Computed values

The reaction HfBr3* + F* + HBr(g) → HfBr4* + HF(g) at a top Hf atom (originally bonded to 6 F) on amorphous HfOF2 (1.39 nm² cell) was studied in r2SCAN+rVV10 (remark: not checked against measurements; a state may be metastable; one site of one small amorphous model), where its reaction energy of the ligand uptake step equals 0.67 eV.